Simulation summary

compound & space group & theory & calculated band gap [eV] \\
\hline
alpha-CF4 & C2/c & HSE06+D3 & 11.81 \\